Computed values

At the r2SCAN meta-GGA level, the Mg_Sn[0] defect in tetragonal Mg-Y-Sn compound MgYSn2 [I4/mmm, no. 139] (36-atom supercell, referenced to the pure elements) (remark: doubtful) shows a defect formation energy of 0.40 eV.
At the r2SCAN meta-GGA level, orthorhombic Be4FeRu3Si4 (beryllium iron ruthenium silicide) [Imm2, no. 44] shows a calculated band gap of 0.16 eV.
At the HISS+SOC level, the (010) surface of GaNbO4 [P2/c] (5.6 Å film) (remark: doubtful: the cells may differ in a second way, such as a distortion that only some of them made, so their differences needn't come from the stated change) shows a calculated smallest direct gap of 6.232 eV.
According to SCAN+rVV10, tetragonal BaSr2CaO4 (barium strontium calcium oxide) [P4/mmm, no. 123] has a hole mass (harmonic mean over directions) of 0.840 m_e.
At the PET-MAD-S 1.6 (machine-learned potential) level, cubic BeCd3Te4 (beryllium cadmium telluride) [P-43m, no. 215] shows a volume of 31.5 Å³ per atom.
At the SOGGA level, the P_N defect in epsilon-NNi3 (with 16.7% phosphorus) shows a density of states within about 0.4 eV of the Fermi level of 0.686 states/eV per atom.
According to MACE-MPA-0 (machine-learned potential), the (10-10) face of rhombohedral Sr-Mg-Ag-Sn compound SrMg2Ag2Sn2 [R-3m, no. 166] (d_slab = 5.4 Å) has a surface energy of 0.67 J/m².
At the HISS level, a 2D sheet of monoclinic HfSe3TeZr [C2/m, no. 12] (1-layer slab) shows an electron affinity of 5.01 eV.
At the r2SCAN meta-GGA level, the Mg_Ni defect in tetragonal MnNiN2 (manganese nickel nitride) [I-42d, no. 122] (substituted fraction x = 1/8) shows a density of states within about 0.4 eV of the Fermi level of 0.667 states/eV per atom.
At the r2SCAN meta-GGA level, the V_Al[0] defect (site 3 of 3) in tetragonal Sr-Mg-Ag-Al compound Sr2MgAg3Al4 [P-4m2, no. 115] (30-atom host supercell) shows a density of states within about 0.4 eV of the Fermi level of 0.483 states/eV per atom.
According to HISS, the (010) face of orthorhombic Au2PRbSe4 [I222, no. 23] (d_slab = 12.0 Å) has a calculated smallest direct gap of 3.019 eV.
According to GGA-PBEsol, the V_Sb[0] defect in Cr3Si-type Nb3Sb (in the niobium-rich limit, using a cell of 32 atoms) has a defect formation energy of 4.28 eV.